DFT results

dissociation of MoCl₅(OH) into MoCl₄(OH) and Cl in the gas phase
functional: ωB97M-V//ωB97X-D3(BJ)
remark: not checked against measurements; far from the other functionals
bond dissociation energy D_0: 0.98 eV

gas-phase dissociation Al(allyl)Me2 → Al(allyl)Me + CH3
functional: PBE0-D3(BJ)//ωB97X-D3(BJ)
remark: not checked against measurements
bond dissociation energy D_0: 3.21 eV

gas-phase dissociation GaH(OMe) → Ga(OMe) + H
functional: B2GP-PLYP-D3(BJ)//ωB97X-D3(BJ)
remark: not checked against measurements
bond dissociation energy D_0: 0.98 eV

gas-phase dissociation Ru(allyl)Cl(CO)2 → Ru(allyl)Cl(CO) + CO
functional: B2GP-PLYP-D3(BJ)//ωB97X-D3(BJ)
remark: not checked against measurements
bond dissociation energy D_0: 1.21 eV

the gas-phase dissociation AsH2 → AsH + H
functional: B2GP-PLYP-D3(BJ)//ωB97X-D3(BJ)
remark: not checked against measurements
bond dissociation energy D_0: 2.85 eV

dissociation of IrClBr₃ into IrBr₃ and Cl in the gas phase
functional: CCSD(T)//ωB97X-D3(BJ)
remark: not checked against measurements; a ground state's spin is unsure
bond dissociation energy D_0: 2.20 eV

the gas-phase dissociation TiF4(C2H4) → TiF3(C2H4) + F
functional: B2GP-PLYP-D3(BJ)//ωB97X-D3(BJ)
remark: not checked against measurements
bond dissociation energy D_0: 5.37 eV

gas-phase dissociation HfCp2 → HfCp + Cp
functional: PBE0-D3(BJ)//ωB97X-D3(BJ)
remark: not checked against measurements; a ground state's spin is unsure
bond dissociation energy D_0: 4.64 eV

gas-phase dissociation FeCp(OH) → Fe(OH) + Cp
functional: r2SCAN-D4//ωB97X-D3(BJ)
remark: not checked against measurements; a ground state's spin is unsure
bond dissociation energy D_0: 3.60 eV

gas-phase dissociation SH(NEt2) → SH + NEt2
functional: CCSD(T)//ωB97X-D3(BJ)
remark: not checked against measurements
bond dissociation energy D_0: 2.50 eV

bond scission in a free Sc(OH) molecule yielding Sc and OH
functional: PBE0-D3(BJ)//ωB97X-D3(BJ)
remark: not checked against measurements
bond dissociation energy D_0: 4.87 eV

gas-phase dissociation BH3(PMe3) → BH3 + PMe3
functional: ωB97M-V//ωB97X-D3(BJ)
remark: not checked against measurements
bond dissociation energy D_0: 1.63 eV